DFT results

Task: estimate the r2SCAN+rVV10 result for PbZnS2 (space group Pmn21).
Answer: lowest optical phonon at the zone centre (negative if imaginary) 19.19 cm⁻¹

Task: estimate the GGA-PBEsol result for TiZn (space group P4/nmm).
Answer: lowest optical phonon at the zone centre (negative if imaginary) 129.7 cm⁻¹

Task: estimate the r2SCAN meta-GGA result for ilmenite cobalt metatitanate.
Answer: lowest optical phonon at the zone centre (negative if imaginary) 167.8 cm⁻¹

Task: estimate the GGA-PBEsol result for stannic oxide (space group Pbca) ((001) in-plane biaxial strain of +1.5%).
Answer: lowest optical phonon at the zone centre (negative if imaginary) 64.05 cm⁻¹

Q: What does GGA-PBEsol give for BaScAgSe3 (space group Cmcm)?
A: The lowest optical phonon at the zone centre (negative if imaginary) is 44.69 cm⁻¹.

Task: estimate the HSE06 hybrid DFT result for CaZr2SeO8 (space group Cmmm).
Answer: lowest optical phonon at the zone centre (negative if imaginary) 96.14 cm⁻¹

Q: What does r2SCAN meta-GGA give for Zr3N2 (space group R-3m) (in the Ti3N2 lattice)?
A: The lowest optical phonon at the zone centre (negative if imaginary) is 161.7 cm⁻¹.

Task: estimate the HSE06 hybrid DFT result for ordered PbS0.8Te0.2 (space group I-4m2).
Answer: lowest optical phonon at the zone centre (negative if imaginary) -39.49 cm⁻¹

Q: What does GGA-PBEsol give for HP-LaPdSn (uniaxially strained by +1.5% along [11-20])?
A: The lowest optical phonon at the zone centre (negative if imaginary) is 78.59 cm⁻¹.

Task: estimate the AM05 result for BaCa4Cd (space group P4/mmm).
Answer: lowest optical phonon at the zone centre (negative if imaginary) 43.38 cm⁻¹

Q: What does HSE06 hybrid DFT give for MgIn3 (space group I4/mmm) (in the TiIn3 lattice)?
A: The lowest optical phonon at the zone centre (negative if imaginary) is 69.64 cm⁻¹.

Task: estimate the r2SCAN meta-GGA result for AgCuGa2O4 (space group P-6m2) ((0001) in-plane biaxial strain of -2.4%).
Answer: lowest optical phonon at the zone centre (negative if imaginary) 44.19 cm⁻¹